First-principles data

tantalum mononitride (space group P6̄2m, No. 189), vacancy-mediated La diffusion, Ta sublattice, paired with V_Ta, rich limits at the elemental references or the onset of spontaneous vacancy formation, other compounds not considered
functional: RPBE on r2SCAN geometries
remark: the same calculation in r2SCAN missed its lab check; may not be converged with the cell's size; a structure wasn't relaxed in its final electronic state; diffusion in real samples may be far faster
Ea for diffusion, equilibrium cv, Ta-rich: 6.49 eV
Ea for diffusion, equilibrium cv, N-rich: 4.52 eV

a-In–Ga–Zn–O with cation ratio In:Ga:Zn = 3:2:1, O atom (bonded to 2 In and 1 Zn; to 1 In, 1 Ga and 1 Zn without the defect; 2.72 Å from the defect) at an O vacancy holding two H (charge 0; as two H on metals; the missing O was bonded to 2 In and 2 Ga; nearest metals Ga at 1.6 Å, Ga at 1.9 Å, In at 2.9 Å, In at 3.4 Å and In at 3.5 Å)
functional: HSE06 on r2SCAN geometries
remark: such values missed their lab check; a learned potential made the glass; includes a lasting rearrangement of the glass
¹⁷O quadrupolar coupling constant C_Q: -5.01 MHz

amorphous SiO2 with 1.4 free OH per nm², one impact of a neutral 25 eV Ne atom, incident along the normal, on a line that passes 0.34 Å from O 0.6 Å below the top and 1.46 Å from Si 1.2 Å below the top, slab at 0 K
functional: r²SCAN
remark: not checked against measurements; one trajectory, not a mean; a learned potential made the glass
post-impact energy of the relaxed slab and all species leaving it, kinetic energy excluded, with respect to the original slab and the isolated projectile: 1.69 eV

CH₂CH₂OH(ads) on N(CH₃)₂-precovered Mo(110) with a N(CH₃)₂ areal density of 4.5 × 10^14 cm⁻², 1.12 nm² of surface per periodic cell
functional: r2SCAN+rVV10//rev-vdW-DF2
remark: the same calculation in rev-vdW-DF2 missed its lab check on clean surfaces; the layer rearranges into a higher form than its reference, and a lower one may exist
E_form (ref. CH₄(g), H₂O(g), H₂(g)): 1.98 eV
shift in adsorption energy vs. the clean surface (positive if weaker): 1.07 eV

Σ7 (321) symmetric tilt boundary about [1̄11] in CsCl-type NiAl with ruthenium in place of aluminum, segregant areal density 1.09 nm^-2
functional: RPBE
remark: not checked against measurements
E_seg at the most stable site vs. the same site type in bulk NiAl (negative if bound): -0.48 eV

c-indium sesquioxide, Tc_{In}, at the In site with 6 O neighbors (average distance 2.19 Å), spin moment 1 μB in the +3 charge state and 2 μB in the +2 charge state
functional: DD-r2SCAN
(+2/+3) charge transition level above the VBM: 1.05 eV
(+2/+3) charge transition level below the CBM: 2.47 eV

reaction Ru(C6H6)(tmm)* + O* → Ru(cyclo[CCHCHCHCHCH])(tmm)* + OH* on Ru(0001) precovered with 10.1 O per nm², 1.59 nm² cell, tmm: trimethylenemethane
functional: rev-vdW-DF2
remark: this method missed its lab check on clean surfaces' barriers; only an estimate, as no saddle converged; the clean surface's cell may differ in width
difference in gas-referenced transition-state energy between the covered and clean surfaces (covered − clean): 1.14 eV

monoclinic gallia, Br_{O}, orientation-averaged, 1×10²⁰ cm⁻³ defects in the +1 charge state, three-coordinate oxygen site bonded to two octahedral gallium atoms, without scattering by free carriers
functional: HSE06 (partly with r2SCAN force constants) + T-matrix and Boltzmann transport
remark: the same calculation in r2SCAN missed its lab check on dopants that give free carriers
phonon thermal conductivity at room temperature with the defect's mass mismatch but unchanged force constants: 15.2 W/(m K)

amorphous HfO2 with 6.7 F per nm², surface Hf atom (bonded to 5 O and F, and to Cl of the adsorbate; 3.2 Å below the adsorbate-free surface's top heavy atom) beside reacted HCl (split into Cl (on Hf) and H (on O)), coverage 0.84 per nm²
functional: r2SCAN ΔSCF on r2SCAN+rVV10 geometries
remark: its lab check passed, but had no case like this; one small patch, and a learned potential made the glass; the surface is metastable, as it has a lower form; its calibration, in a metal, may not carry over; other products may be lower; less sure for a transition metal in a compound
EB(Hf 4f7/2) (adsorbate-free surface E_vac = 0, calibrated to one experimental line): 22.40 eV

Cu solutes at the coherent Σ3 (112) twin, tilt axis [11̄0], in bcc W, substitutional solute on the W site, 1.36 atoms nm⁻²
functional: PBEsol+SOC + Landauer transport
remark: the same calculation in r2SCAN missed its lab check on pure metals' clean boundaries; the functionals differ widely on the added resistance; may not be converged
ΔγGB (specific resistance change from the clean GB): 0.080 fΩ m²
resistance-area product: 1.27 fΩ m²
mean electron reflectivity: 49.9 %
Landauer conductance per unit cross-sectional area: 0.3919 ×10¹⁵ S/m²

the reaction SiH3Cl* → SiH3* + Cl* on Si-terminated CoSi2(111) precovered with 3.4 acac per nm², 1.49 nm² cell, acac: acetylacetonate
functional: RPBE//rev-vdW-DF2
remark: the layer has a lower arrangement that the search missed; the surface itself rearranges; the layer rearranges into a higher form than its reference, and a lower one may exist; only an estimate, as no saddle converged; the reactant is unbound in this method, so this means little
forward activation barrier from the adsorbed reactant: 1.56 eV

HfF₄(100) surface, ligand transfer F* + Sn(CH3)4 → CH3* + SnF(CH3)3, which hands CH3 to a top Hf atom (originally bonded to 6 F), simulation cell with a 1.52 nm² cross-section parallel to the surface
functional: transition-state theory on r2SCAN+rVV10
remark: this method missed its lab check on barriers; the products lie above the transition state
log10(k/s⁻¹) from the adsorbed state at 150 °C: 5.7
log10(k/s⁻¹) from the adsorbed state at 250 °C: 6.8
log10(k/s⁻¹) from the adsorbed state at 350 °C: 7.5

4H-SiC(0001) with one H on each top Si atom, after adsorbing 4.1 HCl per nm², simulation cell with a 0.98 nm² cross-section parallel to the surface
functional: r2SCAN+rVV10
remark: a rebuilt layer, which a real surface needn't reach; on the hexagonally stacked one of this polytype's two terraces
avg. Bader partial charge prior to modification, surface C binding 1 added H: -2.89 e
final-state mean Bader charge of surface carbon bonded to 1 added H: -2.20 e
mean d(C–Si) of intact back bonds, pre-modification, surface C receiving 1 added H: 1.883 Å
avg. C-Si back bond length, modified surface, intact bonds, surface C with 1 added H: 1.872 Å

diamond cubic silicon (space group Fd3̄m, No. 227), (Zn_{Si}–Se_{Si}) defect complex, charge +1, spin 1/2, about Cs symmetry, nucleus: Se with 3 Si at 2.44 to 2.45 Å and 1 Zn at 2.62 Å, part of the defect, 3.99 Å from the atom with the most spin
functional: PBEsol on HSE06 geometries
remark: probably depends on the cell's size
Voronoi spin population of the atom: 0.006 electrons

CdTe (F-43m) with Al replacing 6.25% of the Cd atoms (9.0×10²⁰ cm⁻³), neutral dopants in a periodic supercell, lattice constants fixed at the undoped r2SCAN+rVV10 values, without SOC
functional: LAK on r2SCAN geometries
remark: not checked against measurements
number of free electrons per dopant atom: 1

wurtzite GaN (space group P63mc), Al on Ga's site next to Zn on Ga's site, charge 0, spin 1/2, about C1 symmetry, nucleus: Al with 4 N at 1.86 to 1.91 Å, part of the defect, 3.83 Å from the atom with the most spin
functional: HSE
remark: the isotropic part lacks core polarization
smallest-magnitude principal value of the ²⁷Al hyperfine tensor: -1.88 MHz
intermediate-magnitude principal component of A(²⁷Al): -2.61 MHz
aluminum-27 A-tensor principal value with the largest magnitude: -2.63 MHz

Ge₄S₃Se (space group P1̄, No. 2), Cu_{Ge}, ordered alloy, Wyckoff 2i, site coordination 2 S + 1 Se, d_avg = 2.48 Å
functional: r2SCAN+rVV10 with HSE06 band edges
remark: this method missed its lab check
highest stable charge state: 0.00 e

m-zirconium oxide, (Y_{Zr}–Ti_{Zr}) defect complex, lowest-energy structure taken separately for each charge
functional: HSE
remark: the pair may not be bound; the supercell may bias an open shell's anisotropy; not checked against measurements
ΔEf (q = -2, EF = E_VBM) at a hydrostatic volume change ΔV/V0 = -1.5%: 108 meV
ΔEf (q = -2, EF = E_VBM) at a hydrostatic volume change ΔV/V0 = +1.5%: -78 meV
strain-induced shift in formation energy under -2% in-plane biaxial strain on (001), q = -2, EF = E_VBM: 332 meV
strain-induced shift in formation energy under +2% in-plane biaxial strain on (001), q = -2, EF = E_VBM: -242 meV
change in defect formation energy at -1% strain under uniaxial stress along [100], charge state -2, Fermi level at the VBM: 95 meV
change in defect formation energy at +1% strain under uniaxial stress along [100], charge state -2, Fermi level at the VBM: -94 meV

the gas-phase dissociative electron attachment e⁻ + BH(iPr)2 → BH(iPr) + iPr⁻
functional: B2GP-PLYP-D3(BJ)//ωB97X-D3(BJ)
remark: not checked against measurements
thermochemical threshold Eth(0 K): 4.40 eV

clausthalite (lead(II) selenide), Ti_{Pb}
functional: r2SCAN+rVV10
remark: this charge state isn't settled
r_min(Ti–Se), charge state q = +2: 2.61 Å
off-center distance of the Ti dopant, charge state +2: 0.02 Å
r_min(Ti–Se), charge state q = +1: 2.66 Å
off-center distance of the Ti dopant, charge state +1: 0.01 Å

gaseous AlMe2(OEt), name: ethoxodimethylaluminium
functional: G0W0@ωB97X-D3(BJ)//ωB97X-D3(BJ)
electron binding energy of occupied level 1, numbered downward from the highest with degenerate levels taken together: 10.1 eV

W on Ga's site with added H near the interface of amorphous Al2O3 on β-Ga2O3(-201), 0.3 Å into the β-Ga2O3 from interface 1
functional: r²SCAN
remark: one site in one model; the passivant doesn't stay bonded at the defect; not checked against measurements
thermodynamic transition level ε(+4/+3) relative to the β-Ga₂O₃ VBM: 1.90 eV
thermodynamic transition level ε(+3/+1) relative to the β-Ga₂O₃ VBM: 2.43 eV

bare MgO (100) substrate, F atom (bonded to Mo, and to Mg of the surface; one of 4 alike) of intact adsorbed MoF6, surface concentration Γ = 0.71 nm⁻²
functional: HSE06 ΔSCF on r2SCAN+rVV10 geometries
remark: its lab check passed, but had no case like this; a bond of the surface opens; less sure, as electrons probably drifted into a level that the hole pulls down
EB(F 1s) (adsorbate-free surface E_vac = 0, calibrated to one experimental line): 690.03 eV

dissociation of adsorbed SiH₂I₂ into adsorbed SiH₂I and adsorbed I on Ni-terminated δ-Ni₂Si(100), axes ordered b < a < c, at a PF₃ precoverage of 2.9 nm⁻², 1.05 nm² of surface per periodic cell
functional: r2SCAN+rVV10//rev-vdW-DF2
remark: the same calculation in rev-vdW-DF2 missed its lab check on clean surfaces' barriers; the layer rearranges into a higher form than its reference, and a lower one may exist
reverse activation energy relative to the separately adsorbed products: 1.23 eV
transition-state energy referenced to the vapour-phase reactant: -2.05 eV
difference in gas-referenced transition-state energy between the covered and clean surfaces (covered − clean): 0.46 eV

non-crystalline Ga-Zn oxide of metal composition Ga:Zn = 5:1, Ga atom (bonded to 4 O; 3.29 Å from the defect) at an O vacancy holding one H (charge +1; as H on metal; the missing O was bonded to 2 Ga and 1 Zn; nearest metals Ga at 2.0 Å, Ga at 2.0 Å, Zn at 2.6 Å, Ga at 3.1 Å and Ga at 3.3 Å)
functional: HSE06 on r2SCAN geometries
remark: such values missed their lab check; a learned potential made the glass
quadrupole interaction constant C_Q of the ⁷¹Ga nucleus: 18.8 MHz

adsorbate-free Rh(111) surface, ordered monolayer of the alkyne C8H6 (R-C≡CH → RCC* + ½ H2, R = phenyl), 2-molecule cell, 4.6 molecules/nm²
functional: rev-vdW-DF2
remark: not checked against measurements
SAM formation energy per molecule vs the unfunctionalized surface and gas-phase precursor (negative if exothermic): -2.24 eV
SAM formation energy per area vs the unfunctionalized surface and gas-phase precursor (favorable when negative): -10.3 eV/nm²
bare-substrate work function: 5.46 eV

Ga-vacancy defect near the interface of a pseudomorphically strained Al₀.₅Ga₀.₅N epilayer on GaN(0001), 1.6 Å into the GaN from interface 2, the N face, (000-1), of GaN against Al0.5Ga0.5N, at a site bonded to 4 N, Fermi level at the VBM of GaN, against α-Ga
functional: r²SCAN
remark: one site in one model; a broken-symmetry spin state; not checked against measurements
E_form(q = +1): 7.47 eV

CH adsorbed on Al-terminated Al3Ti(110) precovered with 10.7 N per nm², 1.4 nm² cell
functional: rev-vdW-DF2
remark: the surface itself rearranges; the layer rearranges into a higher form than its reference, and a lower one may exist
net charge of the adsorbed species by Bader analysis: -2.00 e
change in work function due to adsorption: 0.11 eV
highest unscaled harmonic adsorbate frequency ω_max: 2914 cm^-1

copper (space group Fm3̄m, No. 225), ordered alloy with Mo substituting for 1 of 16 Cu atoms, charge-neutral Cu₁₅Mo supercell (Im-3m) under uniaxial tensile stress along [110]
functional: r²SCAN
remark: run without spin, though a magnetic state lies lower at the highest stress
true stress at 8.1% tensile strain: 4.53 GPa
true stress at 8.8% tensile strain: 4.26 GPa
true stress at 10% tensile strain: 3.38 GPa

non-crystalline In-Zn oxide of metal composition In:Zn = 5:1, O atom (bonded to 4 In; 2.86 Å from the defect) at an O vacancy holding two H (charge 0; as two H on metals; the missing O was bonded to 2 In and 1 Zn; nearest metals Zn at 2.0 Å, In at 2.2 Å, In at 2.5 Å, Zn at 2.7 Å and In at 3.5 Å)
functional: r²SCAN
remark: such values missed their lab check; a learned potential made the glass; includes a lasting rearrangement of the glass
¹⁷O quadrupolar coupling constant C_Q: 4.56 MHz
quadrupole asymmetry parameter η: 0.48

a regular Si-O bond near the interface of SiO2 on the polar faces of 4H-SiC, 1.7 Å into the amorphous SiO2 from interface 1, the Si face, (0001), of 4H-SiC against SiO2, total charge 0, reaction: among the atoms of Si-O + HF, a step that breaks F-H and forms Si-F and O-H
functional: r²SCAN
remark: one path at one site in one model; not checked against measurements
energy difference between final and initial states, E_f − Ei: 0.90 eV

the gas-phase protolysis BBr(OCH3)2 + CH3OH → B(OCH3)3 + HBr
functional: r2SCAN-D4//ωB97X-D3(BJ)
enthalpy change from reactants to products at 298 K: -53.5 kJ/mol